First-principles data

| crystal | space group | system | theory | remark | result |
|---|---|---|---|---|---|
| Cl_O in amorphous In-Ga-Zn-O (In:Ga:Zn = 4:2:3) | - | O position, pre-defect bond distances (Å): 1.82 (Ga), 1.97 (Zn), 2.02 (Zn), 2.26 (In) | DFT (r2SCAN) | a learned potential made the glass; not checked against measurements; one site in one model; in a larger cell the conduction band may take its electrons; includes a lasting rearrangement of the glass | (+/−) thermodynamic transition level below the conduction band edge -0.94 eV |
| bare Mo(110) | - | reaction Mo(cht)(CO)3 → Mo(cht)(CO)2* + CO* (Mo(cht)(CO)3 = tricarbonyl(cycloheptatriene)molybdenum) at a full inhibitor layer of trimethoxy(propyl)silane (bound by Si(nPr)(OMe)3 → SiC5H13O2* + CH2O* + ½ H2; 2.0 per nm²), less one molecule per cell,, 1.54 nm² cell | r2SCAN+rVV10 | a spectator ligand has slipped on or left its metal; an unconfirmed saddle; the inhibitors move aside, over an unknown barrier | qB(reacting C, TS) from Bader charge analysis 0.04 e |
| monoclinic (P21/c) Hf0.5Zr0.5O2 with Sc on 6.25% of the cation sites and F on 3.12% of the anion sites | - | stress-free, one quasi-random Hf15Zr15Sc2O62F2 cell | r2SCAN+rVV10 | - | orientationally averaged static dielectric constant, clamped cell 18.0; minimum principal value of the static relative permittivity tensor at fixed strain 15.0; intermediate principal value of the clamped static dielectric tensor 18.9; ε_max^S (static, largest principal value) 20.2 |
| H2O adsorbed on Si0.5Ge0.5(100)-(2×1), with one Cl on each dimer atom | - | coverage 0.82 per nm², intact | ωB97M-V//r2SCAN+rVV10 | not checked against measurements; one random arrangement of the alloy | energy of adsorption, negative when adsorption is favorable -0.57 eV |
| conversion of Al(CH3CH(CH2)CH3)3* and TiI4* to Al(CH3CH(CH2)CH3)3I* and TiI3* on aluminum-terminated γ-TiAl(110) | - | - | rev-vdW-DF2 | this method puts whole depositions too far uphill; an adsorbed state has a lower form, perhaps behind a barrier | ΔE_rxn (species adsorbed separately) -1.48 eV |
| gas-phase addition reaction of RuO4 with H2 giving RuH(O)3(OH) | - | - | PW6B95-D3(BJ)//ωB97X-D3(BJ) | not checked against measurements; a species has a lower, rearranged form | heat of reaction ΔH at 298 K 47.3 kJ/mol |
| (110) facet of RhAl, Al/Rh-terminated, with adsorbed N(CH3)2 | - | slab area 1.01 × 10⁻¹⁴ cm² per cell | rev-vdW-DF2 | the surface itself rearranges; a forced packing, past saturation | Φ at 6.9 adsorbates per nm² 3.68 eV; average net Bader charge on each adsorbate at 6.9 nm^-2 -0.72 e |
| low-density non-crystalline InGaZnO4 (mass density 4.75 g/cm³) | - | Ga atom (bonded to 4 O at 1.82 to 1.87 Å) (the higher in coupling of 2 such), defect-free quenched configuration #5 | DFT (r2SCAN) | such values missed their lab check; a learned potential made the glass | NQCC C_Q for Ga-71 -5.2 MHz; asymmetry parameter η of the electric field gradient tensor 0.38 |
| MoP | No. 187 | unsupported 2.39-nm-thick nanosheet with (0001) faces, made, 15 atomic layers, Mo-terminated on both sides, T = 300 K, transport along [1-100] | DFT (r2SCAN) | not checked against measurements | G_ball/W 18.1 G₀/nm; ballistic conductance per unit area 0.590 ×10¹⁵ S/m²; ballistic G/A as a fraction of the bulk value 0.993; conductivity relative to bulk at the same constant relaxation time 0.660 |
| Si(100)-(2×1), with one Cl on each dimer atom | - | recoil ejection of Cl from the surface, kick 25° from the outward normal at a random open azimuth to the Cl atom, which has 1 Cl-Si bond to the surface and is outermost, 1.18 nm² cell at 0 K | DFT (r2SCAN) | Bader's method divides the host's own bonds unreliably | average QTAIM charge of the Si atoms directly bonded to it before the impulse 0.67 e |
| α-quartz SiO2 | No. 154 | As-vacancy pair (As_{Si}–V_{O}), net spin moment: 1 μB for charge +2, 0 μB for charge +1, metastable defect configuration for charge +1 | DD-r2SCAN | it has rearranged away from the named sites; an unsure charge correction | mass-weighted displacement ΔQ between charge states +2 and +1 2.84 amu^½ Å; maximum displacement of any atom between the q = +2 and q = +1 geometries 0.18 Å |
| antipolar orthorhombic Pbca HfO2 with a magnesium cation fraction of 9.38% and a compensating oxygen-vacancy concentration of 4.69% of O sites | - | no applied stress, one SQS realization with cell contents Hf29Mg3O61 | HSE06 on r2SCAN+rVV10 geometries | not checked against measurements | energy relative to the polar orthorhombic Pca2_1 phase -12.5 meV per formula unit |